Simulation summary

Task: estimate the SCAN+rVV10 result for Nb2Co (P-3m1).
Answer: D(E) averaged from about 0.2 eV below to about 0.2 eV above EF 0.755 states/eV per atom, spin polarization near the Fermi level 23.92 % and maximum local spin moment 1.624 Bohr magnetons

Task: estimate the PBEsol result for YCuSe2 (C2/m) (remark: doubtful).
Answer: mean electronic dielectric constant ε∞ 10.15 and long-wavelength index of refraction (isotropic average) 3.186

Q: What does r²SCAN give for K2AgCl (Cmcm)?
A: The VRH shear modulus G is 7.75 GPa, the Hill-averaged Young's modulus is 19.77 GPa, the Voigt-Reuss-Hill Poisson ratio ν_VRH is 0.276, the longitudinal acoustic velocity (polycrystalline average) is 3.035 km/s, the polycrystalline shear wave velocity is 1.689 km/s and the elastic-constant Debye temperature TD is 173.1 K.

Task: estimate the rVV10 result for C2H6Hg (P2_1/c).
Answer: mean atomic volume 10.6 Å³/atom

Task: estimate the PET-OMat-S (machine-learned potential) result for MnCo2In intermetallic (Fm-3m).
Answer: frequency of the lowest Γ-point optical mode (negative values denote imaginary frequencies) 192.2 1/cm

Q: What does PBEsol give for ordered Ge0.8Si0.2C (Cm) (ε_[010] = +1%, uniaxial)?
A: The elastic strain energy is 0.899 meV per atom and the σ_uniaxial (tensile > 0) is 2.374 GPa.

Q: What does SevenNet-0 (machine-learned potential) give for the vanadium copper germanide VCu2Ge (I4/mmm) (ε_[110] = +2%, uniaxial)?
A: The elastic strain energy is 2.973 meV per atom and the σ_uniaxial (tensile > 0) is 3.478 GPa.

Q: What does r²SCAN give for the barium yttrium cobalt oxide BaYCo2O5 (P4/mmm) (ferromagnetic (001) sheets with alternating magnetization)?
A: The theoretical electronic band gap is 0.00 eV.